Calculated properties

Crystal & Theory & Shortest adsorbate-to-substrate O–Rh bond distance [angstrom] & Shortest adsorbate-to-substrate C–Rh bond distance [angstrom] & Longest intra-adsorbate C-C bond length [angstrom] & Intramolecular C–O bond length of the adsorbed species [angstrom] \\
\hline
cyclic C(CH$_2$CH$_3$)(O)CHCCHCH adsorbed on the Rh(211) surface & rev-vdW-DF2 & 2.04 & 2.03 & 1.55 & 1.45 \\